Calculated properties

Q: What does DFT (PBEsol) give for Mn at the Σ13 (510)[001] symmetric tilt grain boundary in fcc Cu (one solute atom per 0.98 nm²) (remark: only its sign in r2SCAN was checked against measurements)?
A: The Rice-Wang change in the work of separation per solute atom (negative if embrittling) (solute at its most stable site on either fracture surface) is 0.50 eV.

Task: estimate the rev-vdW-DF2 result for an adlayer of atomic F on Si-terminated C49-TiSi2(021) (axes a < c < b) (1.36 nm² cell) (remark: not checked against measurements).
Answer: mean formation energy per adsorbate (0.7 per nm², against F2(g)) -4.04 eV, mean formation energy per adsorbate (2.2 per nm², against F2(g)) -4.02 eV and mean formation energy per adsorbate (3.7 per nm², against F2(g)) -4.00 eV

Task: estimate the DFT (PBEsol) result for the band of the C-H stretch of CH3 bonded to N (the 2nd highest in wavenumber of 3 such; 2 modes per cell) at the reacting site after the step N-H* + Hf(NEtMe)4 → N-Hf(NEtMe)3* + HNEtMe on AlN(10-10) passivated with one NH2 group on every outermost Al and one H atom on every outermost N (0.9 nm² cell) (remark: not checked against measurements; the product may have lower forms; rough, from few k-points).
Answer: infrared intensity (per cell, summed over both in-plane directions) 25 km/mol

Task: estimate the r2SCAN on HSE06 geometries result for a chlorine-on-arsenic substitution (ClAs) in GaAs (gallium(III) arsenide) (charge +1, spin 1/2, about C3v symmetry, nucleus: As with 4 Ga at 2.45 to 2.46 Å, 8.39 Å from the atom with the most spin, mean of 6 alike) (remark: this charge is never the stable one).
Answer: quadrupole coupling eQVzz/h of ⁷⁵As 7.62 MHz and net spin on the atom (in its Voronoi cell) 0.001 electrons

Task: estimate the r2SCAN meta-GGA result for a carbon–nitrogen defect pair (CO–NO) in corundum (aluminum oxide) (charge +3) (remark: such values missed their lab check).
Answer: initial-state O 1s binding-energy shift from the perfect crystal (one atom 3.3 Å from the defect's centre) 1.40 eV and initial-state O 1s binding-energy shift from the perfect crystal (one atom 3.8 Å from the defect's centre) 1.45 eV

Q: What does r2SCAN-D4//ωB97X-D3(BJ) give for cleavage of the SiH–NH2 bond in gas-phase SiH(NH2) (remark: not checked against measurements)?
A: The bond dissociation energy at 0 K is 4.35 eV.

Task: estimate the PBE0-D3(BJ) result for the gas-phase reaction SnMe3(iPr-amd) → SnMe3 + iPr-amd (iPr-amd: N,N'-diisopropylacetamidinato) (remark: not checked against measurements).
Answer: bond dissociation enthalpy at 298 K 292.3 kJ/mol and reaction entropy at 298 K and 1 bar 210 J/(mol K)

Q: What does HSE06 + Boltzmann transport with a constant relaxation time give for tetragonal pentamolybdenum trisilicide [No. 140] (r2SCAN structure) (remark: the same calculation in r2SCAN missed its lab check on Hall coefficients for a constant mean free path)?
A: The ordinary weak-field Hall coefficient at 295 K (negative if electron-like) (field along a) is -1.11 ×10⁻¹⁰ m³/C, the ordinary weak-field Hall coefficient at 295 K (negative if electron-like) (field along c) is 3.79 ×10⁻¹⁰ m³/C and the ordinary weak-field Hall coefficient at 295 K (negative if electron-like) (averaged over directions) is 0.525 ×10⁻¹⁰ m³/C.

Task: estimate the r2SCAN meta-GGA result for interstitial B at the coincidence interface of RhAl(110) with O-terminated α-quartz SiO2(0001) (one solute atom per 1.25 nm², matched at 10:6 surface cells, rotated by 0°, SiO2 strained by 0.9% and -1.1%) (remark: this method missed its lab check; an idealized interface, with no sites tried inside the SiO2; the partner has distorted; a lower structure may exist; the conductor would break within itself first; the fracture surfaces are metastable; the bare oxygen-rich face may have a lower form).
Answer: Rice-Wang change in the work of separation per solute atom (negative if embrittling) (solute on the RhAl fracture surface) 0.11 eV and change in the work of separation per area (solute on the RhAl fracture surface) 0.01 J/m²

Task: estimate the r2SCAN+rVV10 result for one Rh atom on a free-standing 1H-MoTe2 sheet with an O impurity on one Te site of the upper surface (where it lands from below) (remark: this method missed its lab check).
Answer: height above the sheet's mid-plane -2.91 Å

Task: estimate the HSE06-D3(BJ)//r2SCAN+rVV10 result for the reaction O-[C5H13O2Si]* + Hf(NMe2)4 → O-Hf(NMe2)3* + [C5H13O2Si]NMe2 (Hf(NMe2)4 = tetrakis(dimethylamido)hafnium) at a full inhibitor layer of trimethoxy(propyl)silane (bound by Si(nPr)(OMe)3 + H* → SiC5H13O2* + CH4O; 2.0 per nm²) on amorphous TiO2 with 4.1 OH/nm² (1.46 nm² cell) (remark: not checked against measurements; one patch of a glass that a learned potential made).
Answer: reaction energy (from the separated reactants to the adsorbed products) -1.04 eV

Task: estimate the PBE0-D3(BJ) result for the gas-phase reaction TiF2 → TiF + F.
Answer: Ti-F distance to the leaving ligand in the reactant 1.790 Å, total Wiberg-Mayer bond order to the leaving ligand 0.79, relaxed force constant of the bond that breaks 377 N/m, Bader charge on the leaving ligand in the reactant -0.73 e and electronic dissociation energy to unrelaxed fragments 609 kJ/mol

Task: estimate the LAK + Landauer transport result for the Σ65 (11 3 0)[001] symmetric tilt grain boundary in bcc Mo (remark: the same calculation in r2SCAN missed its lab check).
Answer: specific resistance 0.625 fΩ m², mean electron reflection probability 42.7 % and Landauer conductance per area 0.6820 ×10¹⁵ S/m²

Q: What does rev-vdW-DF2//r2SCAN+rVV10 give for the reaction SiH2(g) → SiH2* (addition to dangling bonds; the Si atom bridges the two sites) at two neighbouring atoms of a step's edge (bare C and bare C) on otherwise hydrogen-terminated 4H-SiC(0001) surface with steps one bilayer high (2.62 nm² cell) (remark: r2SCAN+rVV10 missed its lab check on barriers; a lower path may exist; a spin crossing wasn't calculated; a structure isn't fully relaxed)?
A: The transition-state energy (relative to the separated reactants) is -3.68 eV.

Task: estimate the rev-vdW-DF2//r2SCAN+rVV10 result for the reaction O-H* + Ti(OiPr)4 → O-Ti(OiPr)3* + iPrOH (first ligand exchange) on m-HfO2(-111) surface with mixed hydroxylation, 2.3 bridging and 2.3 terminal OH per nm² (1.31 nm² cell) (remark: not checked against measurements).
Answer: adsorption energy before reaction (negative if bound) -2.73 eV, reaction energy (from the separated reactants to the separated products) -2.52 eV and reaction energy (from the separated reactants to the adsorbed products, before desorption) -2.11 eV

Task: estimate the ωB97X-D3(BJ) result for gaseous NbOBr⁺ (doublet, cation of: bromooxoniobium).
Answer: harmonic wavenumber (mode 1 of 3 in ascending order) 177 cm-1, harmonic wavenumber (mode 2 of 3 in ascending order) 359 cm-1 and harmonic wavenumber (mode 3 of 3 in ascending order) 1133 cm-1

Q: What does PBE0-D3(BJ)//ωB97X-D3(BJ) give for the gas-phase protolysis RhCp(CO)2 + HI → RhI(CO)2 + CpH (remark: the same calculation in ωB97M-V missed its lab check on transition metals' reaction enthalpies)?
A: The reaction enthalpy at 298 K is 64.7 kJ/mol.

Q: What does ωB97M(2)//PBE0-D3(BJ) give for the gas-phase reaction GaMe2(NEtMe) → GaMe(NEtMe) + Me (remark: not checked against measurements)?
A: The bond dissociation enthalpy at 298 K is 326.1 kJ/mol.

Q: What does LAK on r2SCAN geometries give for a Ga atom (bonded to 4 O; 3.99 Å from the defect) at interstitial H (charge +1; as a hydroxyl; nearest metals Zn at 2.5 Å, Zn at 2.5 Å, Zn at 2.5 Å, In at 2.6 Å and Zn at 3.1 Å) in amorphous oxide with a metal composition of In:Ga:Zn = 1:3:6 (remark: such values missed their lab check; a learned potential made the glass; the sign means little, as η is near 1)?
A: The quadrupole coupling C_Q of ⁷¹Ga is -18.0 MHz.

Task: estimate the r2SCAN meta-GGA result for interstitial O at the 104° (2 -3 5)/(-1 0 -1) asymmetric grain boundary in MnP-type NiSi (site ranked 141 of 156 from the most stable by a learned potential, 0.79 solute atoms per nm²) (remark: may depend on the cell's size).
Answer: shortest O-Si distance 1.72 Å, Bader charge of the O solute -1.58 e and Voronoi volume of the O solute 10.5 Å³

Q: What does PBEsol on HSE06 geometries give for S on O's site in bixbyite In2O3 [Ia-3] (charge +1, spin 1/2, about C1 symmetry, nucleus: In with 5 O at 2.09 to 2.22 Å and 1 S at 2.81 Å, 2.81 Å from the atom with the most spin) (remark: this charge is never the stable one; the isotropic part lacks core polarization)?
A: The isotropic ¹¹⁵In hyperfine coupling a is -1.58 MHz and the axial ¹¹⁵In hyperfine coupling b (A∥ = a + 2b) is 8.17 MHz.

Task: estimate the r2SCAN+rVV10 on rev-vdW-DF2 geometries result for an ordered monolayer of the sulfonic acid C12H26O3S (R-SO3H → RSO3* + ½ H2, R = dodecyl) on bare TiN(100) surface (3.74 molecules per nm², 1 per cell) (remark: this kind of calculation missed its lab check; such changes were mostly too negative).
Answer: change in work function on coating 1.25 eV

Q: What does RPBE-D3//r2SCAN+rVV10 give for HF on β-Si3N4(0001) with 6.0 H atoms bonded to surface Si and 6.0 NH groups per nm² (coverage 0.67 per nm², intact) (remark: not checked against measurements)?
A: The adsorption energy (negative if bound) is -0.39 eV.

Q: What does HSE06 on r2SCAN geometries give for the recoil ejection of H from the surface of H-terminated Si(100)-(2×1) (one H per dimer atom) (kick 25° from the outward normal at a random open azimuth to the H atom, which has 1 H-Si bond to the surface and is outermost, 1.18 nm² cell at 0 K) (remark: the same calculation in r2SCAN missed its lab check on differences between elements' cohesive energies)?
A: The frozen-atom removal energy (to take neutral H far away with every atom frozen) is 3.49 eV.